First-principles data

r2SCAN+SOC predicts that electrons in Ca2CrN3 [P-1] (remark: The undoped crystal's own electrons and holes change the coefficient by 10 μV/K or more up to 10¹⁹ per cm³ at 900 K, and the second set's often at heavier doping and lower temperature too. Those values hang on the gap, and on giving electrons and holes the same relaxation time. r2SCAN usually makes a gap too narrow. HSE06 gives these bands a gap of 2.04 eV) has a thermopower at 900 K for a doping level of 1e+18 cm⁻³ of -434 uV/K, a thermopower at 900 K for a doping level of 1e+19 cm⁻³ of -546 uV/K, a thermopower at 900 K for a doping level of 1e+20 cm⁻³ of -366 uV/K and a thermopower at 900 K for a doping level of 1e+21 cm⁻³ of -173 uV/K.